DFT results

[r2SCAN+rVV10] cesium silver plutonium bromide Cs2AgPuBr6 (P-3m1): local magnetic moment on Pu = 4.78 μB
[r²SCAN] copper indium zirconium selenide CuInZrSe3 (P21/m): theoretical electronic band gap = 0.52 eV
[r²SCAN] Hf-Ga-Al compound Hf4Ga3Al (Pmm2): shear modulus μ = 75.5 GPa, Young modulus = 189 GPa, Poisson's ratio σ = 0.26, density ρ = 10.6 g cm⁻³, bulk modulus of elasticity = 128 GPa, elastic anisotropy index Aᵁ = 1.2
[r²SCAN] Ba-Ga-Al compound BaGaAl (P-6m2): magnetization = 0.009 T, spin polarization of the density of states at the Fermi level = 52 %
[r²SCAN] Hf6 P2 S1 (C2/m): Fermi-level DOS including spin-orbit effects = 0.57 per eV per atom, cohesive energy including spin-orbit coupling = 6.15 eV atom⁻¹
[r²SCAN] Sc5MgIn4 (Pmmm): ΔEf = -0.46 eV atom⁻¹
[r2SCAN+rVV10] Li3Tl3CdCl8 (R-3m): energy separation ΔE to the next valence band = 0.33 eV
[HSE] rubidium strontium uranium chloride RbSrUCl6 (P-31c): theoretical electronic band gap = 3.30 eV
[r²SCAN] Eu-Al compound EuAl (Pmmn): ΔEf = -0.35 eV atom⁻¹
[r²SCAN] yttrium gold antimonide YAu2Sb (I4/mmm): ε′(633 nm) = -7.6, ε2 at 633 nm = 23
[r2SCAN+rVV10] Ba-Y-In-Bi compound Ba2YIn2Bi4 (C2/m) (remark: metallic, and in good metals electrons carry most of the heat): Pugh ratio (K/G) = 2.54, longitudinal sound velocity = 2.59 km s⁻¹, shear-wave speed cs = 1.32 km s⁻¹, average sound velocity = 1.47 km s⁻¹, T_Debye = 134 K, theoretical minimum κL = 0.27 W/(m·K)
[r²SCAN] strontium platinum phosphide Sr3PtP4 (Immm): V/N = 24.4 Å^3/atom